r2SCAN+rVV10 run on ReOF3 (space group P4_2/mnm) finished: field gradient Vzz (Re) = -31.7 ×10²¹ V/m², field gradient's asymmetry (Re) = 0.31, quadrupole coupling size (Re) = 1489 MHz, highest NQR line (Re) = 438 MHz, field gradient Vzz (O) = 1.91 ×10²¹ V/m², field gradient's asymmetry (O) = 0.29
DFT (r2SCAN) run on Sr2InSi2 (space group Cmmm) finished: colour CIELAB (L*) = 68, colour CIELAB (a*) = 8, colour CIELAB (b*) = -5, colour CIELAB (C*) = 9